{"formula": "orthorhombic Ga2 Hg2 Mn1", "sg": "Fmmm", "xc": "GGA-PBE", "remark": "not the ground state; doubtful: it includes the strain energy of another functional's geometry", "E_form [eV/atom]": 0.07}
{"formula": "tetragonal Hf1 O8 Sn3", "sg": "P-4m2", "xc": "GGA-PBE", "E_form [eV/atom]": -1.99}
{"formula": "rhombohedral Al2 In3 N1 Sb4", "sg": "R3m", "xc": "GGA-PBE", "E_form [eV/atom]": 0.14}
{"formula": "orthorhombic Na1 O6 Sc1 Zr2", "sg": "Amm2", "xc": "r²SCAN", "remark": "doubtful: it includes the strain energy of another functional's geometry", "E_form [eV/atom]": -3.30}